bare anatase TiO2(101), Xe atom (no bond to the surface) of reacted XeF2 (split into Xe (with no bond to the surface) and 2 × F (on Ti)), coverage 0.86 per nm² by PBEsol ΔSCF on r2SCAN+rVV10 geometries (remark: its lab check passed, but had no case like this; other products may be lower) => core-level Xe 3d5/2 binding energy (from the vacuum level of the adsorbate-free surface, calibrated to one measured line) 674.81 eV
BN (F-43m), Mg on B's site next to interstitial H, charge +1, spin 1/2, about Cs symmetry, nucleus: B with 4 N at 1.52 to 1.57 Å, 1.52 Å from the atom with the most spin, mean of 2 alike by DD-PBE0 on HSE06 geometries (remark: probably depends on the cell's size) => isotropic ¹¹B hyperfine coupling a -14.3 MHz, axial ¹¹B hyperfine coupling b (A∥ = a + 2b) 1.38 MHz, quadrupole coupling eQVzz/h of ¹¹B -0.33 MHz, net spin on the atom (in its Voronoi cell) -0.002 electrons
monoclinic HfO2 (#14), S_O–F_i, charge 0, spin 1/2, on the O site with 3 Hf at a mean 2.08 Å, about C1 symmetry, nucleus: Hf with 6 O at 2.12 to 2.31 Å, 1 F at 2.24 Å and 1 S at 2.45 Å, 2.45 Å from the atom with the most spin by r2SCAN on HSE06 geometries (remark: this charge is never the stable one; the isotropic part lacks core polarization) => isotropic ¹⁷⁷Hf hyperfine coupling a 13.8 MHz, axial ¹⁷⁷Hf hyperfine coupling b (A∥ = a + 2b) 2.18 MHz
ordered Ga0.5Al0.5Sb (#115), W_Al defect, ordered alloy by r2SCAN+rVV10 with HSE06 band edges => highest stable charge 1 e